Computed values

| Formula | Symmetry | Functional | r²SCAN bandgap excluding SOC [eV] |
|---|---|---|---|
| ordered Hf0.875Zr0.125O2 | No. 2 | r²SCAN | 4.50 |
| Rb2PtBrCl3 | No. 38 | r²SCAN | 2.09 |
| Cs3TlAu6S5 | P31m | r²SCAN | 2.54 |
| Rb3SiF7 | No. 127 | r²SCAN | 6.82 |
| Cs2LiAlBr6 | Fm-3m | r²SCAN | 3.11 |
| Cs2YbFe(CN)6 | No. 225 | r²SCAN | 0.97 |
| K2IrCuH6 | No. 164 | r²SCAN | 2.03 |
| C10H4Br4N2 | No. 2 | r²SCAN | 3.73 |
| RbTl2Br3 | No. 71 | r²SCAN | 3.28 |
| Ba2B2O5 | Immm | r²SCAN | 3.47 |
| LuMoO4Br | No. 2 | r²SCAN | 2.28 |
| Pb2Zr3S8 | No. 12 | r²SCAN | 1.26 |